Simulation summary

MoNi5Al4 (P4/mmm), +1% biaxial strain in the (001) plane
functional: PET-OMat-S (machine-learned potential)
strain-induced change in total energy: 0.842 meV atom⁻¹
average of the two in-plane principal stresses (tension taken as positive): 1.105 GPa

U4Ir4TlIn (P4/m), +2.25% isotropic strain within the (001) plane
functional: r2SCAN meta-GGA
remark: doubtful
strain-induced change in total energy: 10.41 meV atom⁻¹
average of the two in-plane principal stresses (tension taken as positive): 3.461 GPa

In5GaP4Sb2 (Pmm2), +1.6% isotropic strain within the (010) plane
functional: BEEF-vdW
strain-induced change in total energy: 4.055 meV atom⁻¹
average of the two in-plane principal stresses (tension taken as positive): 1.472 GPa

ZnHgSSe (P3m1), -1.5% isotropic strain within the (10-10) plane
functional: Stillinger-Weber (force field)
strain-induced change in total energy: 3.894 meV atom⁻¹
average of the two in-plane principal stresses (tension taken as positive): -1.748 GPa

CsCl-type NiMn, +1% isotropic strain within the (001) plane
functional: MACE-MPA-0 (machine-learned potential)
strain-induced change in total energy: 1.094 meV atom⁻¹
average of the two in-plane principal stresses (tension taken as positive): 1.439 GPa

CoCu2 (P-3m1), +3% equibiaxial strain in (0001), other strain components zero
functional: PET-OMat-S (machine-learned potential)
strain-induced change in total energy: 22.97 meV atom⁻¹
average of the two in-plane principal stresses (tension taken as positive): 9.860 GPa

YBiO4 (I41/amd), -0.8% biaxial strain in the (001) plane
functional: DFT (PBEsol)
strain-induced change in total energy: 1.345 meV atom⁻¹
average of the two in-plane principal stresses (tension taken as positive): -1.492 GPa

Ta3W (Immm), shear strain of +1.8% between the [100] and [010] directions
functional: EAM (force field)
strain-induced change in total energy: 1.763 meV atom⁻¹
shear stress: 1.806 GPa

Na2CrO4 (R-3), +1% biaxial strain in the (0001) plane
functional: PET-OMat-S (machine-learned potential)
strain-induced change in total energy: 0.312 meV atom⁻¹
average of the two in-plane principal stresses (tension taken as positive): 0.299 GPa

Ta3N5 (Cmcm), uniaxial strain ε = +1.5% along [001]
functional: PET-OMat-S (machine-learned potential)
strain-induced change in total energy: 2.672 meV atom⁻¹
axial stress under uniaxial loading (tensile positive): 4.225 GPa

Ru4NiCu3Al8 (Amm2), -1% isotropic strain within the (010) plane
functional: PET-OMat-S (machine-learned potential)
strain-induced change in total energy: 1.860 meV atom⁻¹
average of the two in-plane principal stresses (tension taken as positive): -2.241 GPa

Ni2SiO4 (Fd-3m), -1.5% uniaxial strain along [111]
functional: PET-OMat-S (machine-learned potential)
strain-induced change in total energy: 1.797 meV atom⁻¹
axial stress under uniaxial loading (tensile positive): -3.956 GPa

Ruddlesden–Popper Sr3V2O7 (I4/mmm), +3.6% uniaxial strain along [100]
functional: DFT (PBEsol)
remark: doubtful
strain-induced change in total energy: 10.82 meV atom⁻¹
axial stress under uniaxial loading (tensile positive): 7.540 GPa

andalusite (Al2SiO5), shear strain of +1.8% between the [100] and [001] directions
functional: rigid-ion Morse (force field)
strain-induced change in total energy: 0.708 meV atom⁻¹
shear stress: 1.205 GPa

B3N2As (R32), -0.75% biaxial strain in the (0001) plane
functional: rVV10
strain-induced change in total energy: 1.702 meV atom⁻¹
average of the two in-plane principal stresses (tension taken as positive): -2.753 GPa

Hf2ZrTiO8 (P-42m), -0.5% biaxial strain in the (001) plane
functional: r2SCAN meta-GGA
strain-induced change in total energy: 0.991 meV atom⁻¹
average of the two in-plane principal stresses (tension taken as positive): -2.389 GPa

anti-rutile Ti2N, -2.4% isotropic strain within the (100) plane
functional: HSE06 hybrid DFT
strain-induced change in total energy: 13.78 meV atom⁻¹
average of the two in-plane principal stresses (tension taken as positive): -7.830 GPa

Zr2Co2Li (Immm), uniaxial strain ε = -1% along [010]
functional: DFT (PBEsol)
strain-induced change in total energy: 0.796 meV atom⁻¹
axial stress under uniaxial loading (tensile positive): -1.459 GPa

WNi3 (P63/mmc), +2.4% isotropic strain within the (11-20) plane
functional: MEAM (force field)
strain-induced change in total energy: 18.66 meV atom⁻¹
average of the two in-plane principal stresses (tension taken as positive): 10.86 GPa

Ag2SiO3 (P212121), uniaxial ε_[010] = +1.6%, ε⊥ = 0
functional: MACE-MPA-0+D3(BJ) (machine-learned potential)
strain-induced change in total energy: 0.977 meV atom⁻¹
axial stress under uniaxial loading (tensile positive): 1.429 GPa

stannite-type Cu2HgSnTe4, -1.5% isotropic strain within the (100) plane
functional: optPBE-vdW
strain-induced change in total energy: 2.169 meV atom⁻¹
average of the two in-plane principal stresses (tension taken as positive): -0.712 GPa

In3ScO6 (R-3), +5.4% shear strain between [11-20] and [0001]
functional: r2SCAN meta-GGA
strain-induced change in total energy: 8.024 meV atom⁻¹
shear stress: 3.646 GPa

C40 CrSi2, uniaxial strain ε = -1% along [0001]
functional: DFT (PBEsol)
strain-induced change in total energy: 1.492 meV atom⁻¹
axial stress under uniaxial loading (tensile positive): -4.075 GPa

C4H20B4Cl2N2O6 (P-1), +2.4% uniaxial strain along [010]
functional: rVV10
strain-induced change in total energy: 0.389 meV atom⁻¹
axial stress under uniaxial loading (tensile positive): 0.565 GPa